DFT results

According to DFT (r2SCAN), In2NiY (No. 63) has a volume-normalized absorption cross section of a small nanosphere in water (400–700 nm) of 16 μm²/μm³ and a volume-normalized absorption cross section of a small nanosphere in water (700–1350 nm) of 5.3 μm²/μm³.
At the DFT (r2SCAN) level, Cu2InSe2S (Cc) shows a DOS-weighted average of E − EF over occupied Se 4p states of -3.24 eV, a per-atom electron population of the occupied S(3p) states of 4.8 and a DOS-weighted average of E − EF over occupied S 3p states of -3.71 eV.
At the DFT (r2SCAN) level, P3Pt7Sr2Zn (No. 119) shows a stiffness coefficient c11 of 212 GPa, a stiffness coefficient c12 of 104 GPa, a stiffness coefficient c13 of 132 GPa, a stiffness coefficient c33 of 229 GPa, a stiffness coefficient c44 of 68.4 GPa and a stiffness coefficient c66 of 40.0 GPa.
According to r²SCAN+rVV10 shifted to the HSE06 gap, C4H3BrN2 (No. 14) has a n(0) of 1.83, a high-frequency dielectric constant ε∞ of 3.34, an optical constant n at 589 nm of 1.87, a birefringence in the long-wavelength limit of 0.429, an optical birefringence at 589 nm of 0.471 and a reciprocal dispersive power of 25.